* polar Pca2₁ ZrO2 containing La on 6.25% of cation sites together with compensating O-site vacancies on 1.56% of O sites, film constrained in plane to the (111) net of the polar phase, biaxially strained by -2%, own lowest-energy orientation, alloy modeled by one Zr30La2O63 SQS: r²SCAN+rVV10 effective coordination number of lanthanum 6.9, mean interatomic distance from La to its bonded neighbors 2.402 Å, effective coordination number of zirconium 6.6, mean interatomic distance from Zr to its bonded neighbors 2.130 Å, effective coordination number of oxygen 3.3, mean interatomic distance from O to its bonded neighbors 2.135 Å